Simulation summary

Cd6HgS5Se2 (R3m), neutral S vacancy (site 4 of 5), 42-atom cell by revPBE0 -> calculated max. energy gap near EF 1.916 eV, calculated E_LUMO − E_HOMO 1.916 eV
WTi2O6 (tungsten titanium oxide) (P-31m) by DFT-PBEsol (remark: without LO-TO splitting) -> top zone-centre optical mode 651 cm⁻¹
Au2GaSb (gold gallium antimonide) (I-42d), (110) face, thickness t = 9.6 Å by DFT-HSE06 -> calculated Eg 0.00 eV
MnFeAs (F-43m) by DFT-r2SCAN (remark: doubtful) -> lattice constant a 5.587 Å
Y2FePt3Si4 (yttrium iron platinum silicide) (C222), substitutional lutetium on the yttrium site, substitution level 1/6 by TASK -> near-Fermi-level density of states (DOS, window half-width ≈ 0.4 eV) 0.341 states/eV per atom
intermetallic NbVAu10 (C2/m) by DFT-r2SCAN (remark: not the ground state) -> V/N 17.5 Å3/atom
BaCuCrTe3 (P21/m) by r2SCAN+rVV10 -> magnetic moment 0.50 μB/atom
intermetallic Ti2TaAl3 (Cmmm), (010) face, thickness t = 5.9 Å by MS-B86bl -> near-Fermi-level density of states (DOS, window half-width ≈ 0.2 eV) 0.942 states/eV per atom
Fe5Co6Si (Immm) by DFT-r2SCAN -> formation enthalpy -0.29 eV/atom
KNaGdTaO5 (P4/nmm) by DFT-HSE06 -> calculated max. energy gap near EF 4.875 eV, calculated E_LUMO − E_HOMO 4.875 eV, largest local magnetic moment (spin contribution) 6.955 μ_B
Ti3S (Cmcm), Cl substituting for S, 1 in 6 by optB86b-vdW -> near-Fermi-level density of states (DOS, window half-width ≈ 0.4 eV) 0.847 states/eV per atom
Ca2Zn3Ga4Si (calcium zinc gallium silicide) (C222), substitutional aluminum on the gallium site (site 3 of 3), substitution level 1/12 by DFT-r2SCAN -> near-Fermi-level density of states (DOS, window half-width ≈ 0.4 eV) 0.236 states/eV per atom
InSbO3 (R-3), two-dimensional structure, 1L nanosheet by PBEsol+D3 -> ionisation energy 5.39 eV
MgYRh4Sb2 (magnesium yttrium rhodium antimonide) (R-3m), (11-20) face, thickness t = 11.1 Å by SOGGA (remark: doubtful: it includes the strain energy of another functional's geometry) -> surface energy γ 1.37 J/m2
intermetallic V2Ru (P-3m1), (11-20) face, thickness t = 10.3 Å by DFT-HSE06 -> calculated Eg 0.00 eV
L12 AuCu3, substitutional beryllium on the gold site, substitution level 1/8 by DFT-r2SCAN (remark: doubtful) -> near-Fermi-level density of states (DOS, window half-width ≈ 0.4 eV) 0.295 states/eV per atom